| Crystal | Symmetry | Case | Functional | Calculated smallest direct gap [eV] | measured |
|---|---|---|---|---|---|
| GeO2 | P4_2/mnm | same cell size and shape as OsO2 | LAK | 0.515 | unstrained GeO2 (rutile, P42/mnm): optical gap = 5.35 eV (direct-allowed transition) |